{"formula": "alpha-quartz SiO2", "case": "complex of boron at the silicon position and germanium at the silicon position, defect charge of -1", "xc": "DFT-r2SCAN", "net atomic charge from Bader analysis for one O atom 4.3 Å from the center of the defect [e]": -1.63, "net atomic charge from Bader analysis for one Si atom 4.4 Å from the center of the defect [e]": 3.25}